First-principles data

Crystal	Space group	Method	Result
orthorhombic thallium copper titanium selenide TlCuTiSe3	Cmcm, #63	HSE06	computed minimum direct energy gap 0.22 eV; mass per unit volume 6.77 g/cm^3; energy above the lowest-energy combination of other phases 52 meV per atom
triclinic Cs2U3O8(TeO3)2	P-1, #2	HSE06	computed minimum direct energy gap 4.05 eV
GaAl3P4	P-43m	HSE06	computed minimum direct energy gap 2.31 eV
tetragonal rubidium lanthanum selenide RbLaSe4	P4/nbm, #125	HSE06	computed minimum direct energy gap 2.27 eV; mass per unit volume 4.90 g/cm^3; energy above the lowest-energy combination of other phases -10 meV per atom
tetragonal C6N4	P42/mnm, #136	HSE06	computed minimum direct energy gap 3.96 eV; mass per unit volume 1.00 g/cm^3; energy above the lowest-energy combination of other phases 686 meV per atom
tetragonal zinc manganese sulfide Zn3MnS4	I-42m, #121	HSE06	computed minimum direct energy gap 3.28 eV
monoclinic LuSnSbO6	P21/c, #14	HSE06	computed minimum direct energy gap 3.29 eV; mass per unit volume 7.67 g/cm^3; energy above the lowest-energy combination of other phases 44 meV per atom
TlCu2TaS4	Ama2	r2SCAN+rVV10	computed minimum direct energy gap 1.82 eV